Simulation summary

Calculations on PdGeO$_4$ (space group C2/m, monoclinic) with r2SCAN+rVV10 yield a ratio of bulk to shear moduli (K/G) of 1.52, a longitudinal sound velocity of 5.19 km s⁻¹, a transverse acoustic velocity of 3.07 km s⁻¹, a v$_m$ of 3.40 km s⁻¹, a Debye temperature T$_D$ of 455 K and a minimum lattice thermal conductivity of 1.3 W/(m·K).
Calculations on BaIrGa$_3$ (space group Pm$\bar{3}$m, cubic) with r²SCAN (remark: metallic, and in good metals electrons carry most of the heat) yield a ratio of bulk to shear moduli (K/G) of 1.92, a longitudinal sound velocity of 4.29 km s⁻¹, a transverse acoustic velocity of 2.38 km s⁻¹, a v$_m$ of 2.65 km s⁻¹, a Debye temperature T$_D$ of 278 K and a minimum lattice thermal conductivity of 0.63 W/(m·K).
With r²SCAN, we obtain for MoFeB (space group Pnma, orthorhombic) (remark: metallic, and in good metals electrons carry most of the heat) a ratio of bulk to shear moduli (K/G) of 1.60, a longitudinal sound velocity of 7.53 km s⁻¹, a transverse acoustic velocity of 4.40 km s⁻¹, a v$_m$ of 4.88 km s⁻¹, a Debye temperature T$_D$ of 664 K and a minimum lattice thermal conductivity of 1.9 W/(m·K).
Calculations on ScIn$_3$S$_6$ (space group R3, rhombohedral) with r²SCAN yield a ratio of bulk to shear moduli (K/G) of 2.85, a longitudinal sound velocity of 5.32 km s⁻¹, a transverse acoustic velocity of 2.60 km s⁻¹, a v$_m$ of 2.92 km s⁻¹, a Debye temperature T$_D$ of 310 K and a minimum lattice thermal conductivity of 0.74 W/(m·K).
With r²SCAN, we obtain for Ti$_2$FeCoIr$_2$Ga$_2$ (space group P$\bar{4}$m2, tetragonal) (remark: metallic, and in good metals electrons carry most of the heat) a ratio of bulk to shear moduli (K/G) of 2.03, a longitudinal sound velocity of 5.66 km s⁻¹, a transverse acoustic velocity of 3.09 km s⁻¹, a v$_m$ of 3.44 km s⁻¹, a Debye temperature T$_D$ of 432 K and a minimum lattice thermal conductivity of 1.2 W/(m·K).
Calculations on Ba$_2$BiCu$_2$S$_5$ (space group C2/m, monoclinic) with r²SCAN (remark: metallic, and in good metals electrons carry most of the heat) yield a ratio of bulk to shear moduli (K/G) of 2.08, a longitudinal sound velocity of 4.09 km s⁻¹, a transverse acoustic velocity of 2.21 km s⁻¹, a v$_m$ of 2.47 km s⁻¹, a Debye temperature T$_D$ of 256 K and a minimum lattice thermal conductivity of 0.57 W/(m·K).
With r2SCAN+rVV10, we obtain for TiAsTe4 (space group C2/m) (remark: metallic, and in good metals electrons carry most of the heat) a ratio of bulk to shear moduli (K/G) of 2.16, a longitudinal sound velocity of 3.06 km s⁻¹, a transverse acoustic velocity of 1.64 km s⁻¹, a v$_m$ of 1.83 km s⁻¹, a Debye temperature T$_D$ of 179 K and a minimum lattice thermal conductivity of 0.38 W/(m·K).
Calculations on platinum diselenide (space group Pbca, orthorhombic) with r2SCAN+rVV10 yield a ratio of bulk to shear moduli (K/G) of 2.30, a longitudinal sound velocity of 2.88 km s⁻¹, a transverse acoustic velocity of 1.51 km s⁻¹, a v$_m$ of 1.69 km s⁻¹, a Debye temperature T$_D$ of 177 K and a minimum lattice thermal conductivity of 0.41 W/(m·K).